Si(111), with one H on each top Si atom, then modified (added HCl: 5.2 per nm²), recoil ejection of SiHCl2 from the surface, kick along the outward normal to the group SiHCl2 as a whole, which has 1 Si-Si bond to the surface and whose Si lies 2.82 Å below the highest atom, 1.15 nm² cell at 0 K, one trajectory after a recoil of 4.954 eV / r2SCAN molecular dynamics / net spin moment inside the atomic spheres of the SiHCl2 at 346.19 fs 0.47 μB / net spin moment inside the atomic spheres of the SiHCl2 at 477.92 fs 0.47 μB